Calculated properties

amorphous SiO2 with 4.1 OH per nm², reaction AlH3(NMe3) → AlH3* + NMe3 (AlH3(NMe3) = trihydrido(trimethylamine)aluminium), 1.45 nm² cell by optB88-vdW//r²SCAN+rVV10 (remark: r2SCAN+rVV10 missed its lab check on barriers; one patch of a glass that a learned potential made; the saddle may be that of another motion; the slab has a lower form) → surface reaction barrier starting from the adsorbed state 0.86 eV, transition-state energy relative to the separated reactants -0.51 eV